r2SCAN meta-GGA run on LaSnSbO6 (P312, #149) finished: theoretical lowest direct bandgap = 4.15 eV
HSE06 hybrid DFT run on SrMnAsF (P4/nmm, #129) finished: theoretical lowest direct bandgap = 1.88 eV
HSE06 hybrid DFT run on NaYSe2 (R-3m, #166) finished: theoretical lowest direct bandgap = 3.76 eV
HSE06 hybrid DFT run on 1T-zirconium(IV) sulfide finished: theoretical lowest direct bandgap = 2.39 eV